{"formula": "IrMg8Rh2", "sg": "C2/m, monoclinic", "xc": "r2SCAN meta-GGA", "field gradient Vzz (Ir) [×10²¹ V/m²]": -10.5, "field gradient's asymmetry (Ir)": 0.24, "quadrupole coupling size (Ir) [MHz]": 207, "highest NQR line (Ir) [MHz]": 104}
{"formula": "PuPt2GeH", "sg": "Cmcm", "xc": "r2SCAN meta-GGA", "field gradient Vzz (Pt) [×10²¹ V/m²]": -10.3, "field gradient's asymmetry (Pt)": 0.99, "field gradient's asymmetry (Ge)": 0.74}
{"formula": "B2Ir3Y", "sg": "P6/mmm, hexagonal", "xc": "r2SCAN meta-GGA", "field gradient Vzz (Ir) [×10²¹ V/m²]": 16.6, "field gradient's asymmetry (Ir)": 0.45, "quadrupole coupling size (Ir) [MHz]": 327, "highest NQR line (Ir) [MHz]": 169}
{"formula": "AuBa6Pd3", "sg": "P2_1/m, monoclinic", "xc": "r2SCAN meta-GGA", "field gradient Vzz (Au) [×10²¹ V/m²]": -7.23, "field gradient's asymmetry (Au)": 0.06, "quadrupole coupling size (Au) [MHz]": 95.6, "highest NQR line (Au) [MHz]": 47.8}
{"formula": "Cu6PtZn2", "sg": "C2/m, monoclinic", "xc": "r2SCAN meta-GGA", "field gradient Vzz (Pt) [×10²¹ V/m²]": -6.85, "field gradient's asymmetry (Pt)": 0.77}
{"formula": "ORh2Y6", "sg": "P2_1/c, monoclinic", "xc": "r2SCAN meta-GGA", "field gradient Vzz (Rh) [×10²¹ V/m²]": 10.8, "field gradient's asymmetry (Rh)": 0.35, "field gradient Vzz (O) [×10²¹ V/m²]": -1.06, "field gradient's asymmetry (O)": 0.76, "quadrupole coupling size (O) [MHz]": 0.657, "highest NQR line (O) [MHz]": 0.181}
{"formula": "HgI4K2Pb", "sg": "C2/m, monoclinic", "xc": "r2SCAN+rVV10", "field gradient Vzz (Hg) [×10²¹ V/m²]": -7.83, "field gradient's asymmetry (Hg)": 0.46, "quadrupole coupling size (Hg) [MHz]": 73.3, "highest NQR line (Hg) [MHz]": 37.9}
{"formula": "IrPt4Zn5", "sg": "P4/mmm, tetragonal", "xc": "r2SCAN meta-GGA", "field gradient Vzz (Ir) [×10²¹ V/m²]": 11.7, "field gradient's asymmetry (Ir)": 0.00, "quadrupole coupling size (Ir) [MHz]": 231, "highest NQR line (Ir) [MHz]": 116}
{"formula": "Ca8In2Pt", "sg": "C2/m, monoclinic", "xc": "r2SCAN meta-GGA", "field gradient Vzz (Pt) [×10²¹ V/m²]": 11.0, "field gradient's asymmetry (Pt)": 0.16}
{"formula": "Al3Ca2Pt", "sg": "R-3m, rhombohedral", "xc": "r2SCAN meta-GGA", "field gradient Vzz (Pt) [×10²¹ V/m²]": 0.84, "field gradient's asymmetry (Pt)": 0.00}
{"formula": "BaPtSrZn", "sg": "R3m, rhombohedral", "xc": "r2SCAN+rVV10", "field gradient Vzz (Pt) [×10²¹ V/m²]": 21.2, "field gradient's asymmetry (Pt)": 0.00}
{"formula": "CsAuO", "sg": "I4/mmm", "xc": "r2SCAN+rVV10", "field gradient Vzz (Au) [×10²¹ V/m²]": -45.5, "field gradient's asymmetry (Au)": 0.16}
{"formula": "Au4Ge2Sr", "sg": "C2/m, monoclinic", "xc": "r2SCAN meta-GGA", "field gradient Vzz (Au) [×10²¹ V/m²]": -22.1, "field gradient's asymmetry (Au)": 0.20}
{"formula": "BaIrNa", "sg": "R-3m, rhombohedral", "xc": "r2SCAN meta-GGA", "field gradient Vzz (Ir) [×10²¹ V/m²]": 21.1, "field gradient's asymmetry (Ir)": 0.00, "quadrupole coupling size (Ir) [MHz]": 416, "highest NQR line (Ir) [MHz]": 208}
{"formula": "Gd4MgIr", "sg": "F-43m", "xc": "r2SCAN meta-GGA", "field gradient Vzz (Ir) [×10²¹ V/m²]": 25.6, "field gradient's asymmetry (Ir)": 0.21}
{"formula": "GaIr4MgSc2", "sg": "P4/mmm, tetragonal", "xc": "r2SCAN meta-GGA", "field gradient Vzz (Ir) [×10²¹ V/m²]": 2.59, "field gradient's asymmetry (Ir)": 0.51}